Calculated properties

the gas-phase reaction BMe2(SiMe3) → BMe2 + SiMe3 was studied in a collision-limit estimate on ωB97M-V//PBE0-D3(BJ) (remark: not checked against measurements), where its upper-bound log10 k(p→∞) at 200 °C, with k in s⁻¹ equals -21.0, its upper-bound log10 k(p→∞) at 300 °C, with k in s⁻¹ equals -14.1 and its upper-bound log10 k(p→∞) at 400 °C, with k in s⁻¹ equals -9.2. Within a collision-limit estimate on ωB97M(2)//PBE0-D3(BJ), the gas-phase reaction NbCl5(AsH3) → NbCl5 + AsH3 (remark: not checked against measurements) is found to have an upper-bound log10 k(p→∞) at 200 °C, with k in s⁻¹ of 12.4.